InGaSSe [R3m], isolated sheet, number of layers: 2 by PBE+D3 (remark: doubtful) => EA 4.06 eV
thortveitite-type Mg2As2O7 [C2/m], (110) surface, 10.2 Å film by r²SCAN => EA 3.87 eV